Task: estimate the r2SCAN result for TiVGaC (titanium vanadium gallium carbide) (No. 186).
Answer: G 121 GPa and Young's modulus E 295 GPa

Q: What does r2SCAN give for Sr2LaFe2O7 (strontium lanthanum iron oxide) (No. 67)?
A: The G is 76 GPa and the Young's modulus E is 194 GPa.

Q: What does r2SCAN give for CaAu2O4 (I41/a)?
A: The G is 53 GPa and the Young's modulus E is 138 GPa.

Q: What does r2SCAN give for the Ta-Mn compound TaMn (No. 221)?
A: The G is 129 GPa and the Young's modulus E is 332 GPa.

Task: estimate the r2SCAN result for the Sc-Pd-In compound Sc2PdIn8 (No. 123).
Answer: G 25 GPa and Young's modulus E 68 GPa

Task: estimate the r2SCAN result for the Sr-Au-Sn compound Sr2Au2Sn (No. 71).
Answer: G 23 GPa and Young's modulus E 59 GPa

Q: What does r2SCAN give for Zn3Ta2O8 (zinc tantalum oxide) (No. 15)?
A: The G is 46 GPa and the Young's modulus E is 123 GPa.

Q: What does r2SCAN give for Sr5Cr5O14 (strontium chromium oxide) (No. 166)?
A: The G is 70 GPa and the Young's modulus E is 179 GPa.